First-principles data

| formula | system | theory | remark | net Bader charge of the zinc atom in the ground state [e] | Q_Bader of Zn (final state, incl. core-hole charge) [e] |
|---|---|---|---|---|---|
| ZnO(10-10) (wurtzite), fluorinated, 11.9 F per square nanometre | surface Zn atom (bonded to 3 O and 2 F; 1.4 Å below the adsorbate-free surface's top heavy atom) beside intact adsorbed aniline, adsorbate coverage of 0.75 per nm² | r2SCAN on r2SCAN+rVV10 geometries | the surface is metastable, as it has a lower form; a bond of the surface opens | 1.40 | 1.99 |